r²SCAN predicts that tetragonal AgCu₂AlS₄ (space group I4̄2m) has a calculated Eg of 0.0 eV.
r2SCAN+rVV10 gives MgPbS2 (space group P63mc) a mass density of 4.823 g/cm³, an average nearest-neighbor distance of 2.533 angstrom, a cell length a of 3.986 angstrom, a unit cell dimension c of 14.79 angstrom and a mean bond length between the Pb site and its 3 nearest neighbours of 2.747 angstrom.
LDA gives trigonal TiSn₂O₆ (space group P3̄1m) (remark: without LO-TO splitting) a top zone-centre optical mode of 723 cm-1.
PET-OMat-S (machine-learned potential) gives orthorhombic TaNi (space group Cmcm) an enthalpy of formation of -0.2 eV/atom.